Computed values

Q: What does PBEsol give for Al3GaN2P2 (Pm) (remark: doubtful)?
A: The modulus of rigidity (Hill average) is 55.91 GPa, the E_VRH is 144.6 GPa, the Poisson's ratio (Voigt–Reuss–Hill average) is 0.293, the H_V (empirical estimate) is 8.443 GPa, the isotropic aggregate V_P is 7.544 km/s and the isotropic aggregate V_S is 4.079 km/s.

Task: estimate the PBEsol result for CaMgTe2 (P3m1).
Answer: modulus of rigidity (Hill average) 4.65 GPa, E_VRH 13.27 GPa, C11 37.08 GPa, C12 25.02 GPa and C13 26.09 GPa

Q: What does PET-OMat-S (machine-learned potential) give for MnNbO4 (I-4m2) (remark: doubtful: it relaxed to a cell whose proportions differ from the given one's by over 8%)?
A: The modulus of rigidity (Hill average) is 46.35 GPa, the E_VRH is 126.3 GPa, the C11 is 311.0 GPa, the C12 is 114.0 GPa, the C13 is 106.5 GPa and the C33 is 169.1 GPa.

Task: estimate the PET-OMAD-S (machine-learned potential) result for In2CS (R3m).
Answer: modulus of rigidity (Hill average) 31.08 GPa, E_VRH 81.30 GPa, C11 133.9 GPa, C12 53.38 GPa, C13 33.95 GPa and C33 126.6 GPa

Q: What does PET-MAD-S 1.6 (machine-learned potential) give for Rb2AgSbI6 (P4/mmm)?
A: The modulus of rigidity (Hill average) is 7.16 GPa, the E_VRH is 18.97 GPa, the C11 is 40.70 GPa, the C12 is 10.93 GPa, the C13 is 9.18 GPa and the C33 is 26.24 GPa.

Q: What does MACE-MPA-0 (machine-learned potential) give for YLuS3 (yttrium lutetium sulfide) (R32)?
A: The modulus of rigidity (Hill average) is 27.02 GPa, the E_VRH is 71.76 GPa, the C11 is 104.6 GPa, the C12 is 59.16 GPa, the C13 is 50.80 GPa and the C33 is 96.37 GPa.

Q: What does PET-OMat-S (machine-learned potential) give for Hf2ZrSn3N8 (C2/m)?
A: The modulus of rigidity (Hill average) is 94.93 GPa, the E_VRH is 240.8 GPa, the Γ-point frequency of the computational cell's topmost phonon branch is 713.1 cm-1, the mixing energy relative to Hf3Sn3N8 and Zr3Sn3N8 in the R-3m structure is 0.482 meV/atom, the Poisson's ratio (Voigt–Reuss–Hill average) is 0.268 and the isotropic aggregate V_P is 6.121 km/s.

Task: estimate the PBE result for CdHg3Se4 (cadmium mercury selenide) (P-43m) (remark: doubtful).
Answer: modulus of rigidity (Hill average) 11.96 GPa, E_VRH 32.84 GPa, C11 51.21 GPa, C12 39.03 GPa, C44 18.75 GPa and Poisson's ratio (Voigt–Reuss–Hill average) 0.373

Task: estimate the PET-OMat-S (machine-learned potential) result for HfCoNiSi2 (hafnium cobalt nickel silicide) (I-4m2).
Answer: modulus of rigidity (Hill average) 81.41 GPa, E_VRH 212.0 GPa, C11 252.9 GPa, C12 124.1 GPa, C13 145.8 GPa and C33 276.1 GPa

Q: What does PBE give for Sr2ZrSnO6 (strontium zirconium tin oxide) (Fm-3m)?
A: The modulus of rigidity (Hill average) is 87.42 GPa, the E_VRH is 218.1 GPa, the C11 is 287.2 GPa, the C12 is 72.41 GPa, the C44 is 76.16 GPa and the Poisson's ratio (Voigt–Reuss–Hill average) is 0.248.

Q: What does SevenNet-0 (machine-learned potential) give for BaCaLi2Zn2 intermetallic (Amm2)?
A: The modulus of rigidity (Hill average) is 6.78 GPa, the E_VRH is 18.28 GPa and the Γ-point frequency of the computational cell's topmost phonon branch is 302.5 cm-1.

Task: estimate the MACE-MPA-0+D3(BJ) (machine-learned potential) result for Y2TaSbO8 (P2).
Answer: modulus of rigidity (Hill average) 65.85 GPa, E_VRH 168.9 GPa, Γ-point frequency of the computational cell's topmost phonon branch 781.3 cm-1, mixing energy relative to YTaO4 and YSbO4 in the P2/c structure 4.058 meV/atom, Poisson's ratio (Voigt–Reuss–Hill average) 0.282 and isotropic aggregate V_P 5.708 km/s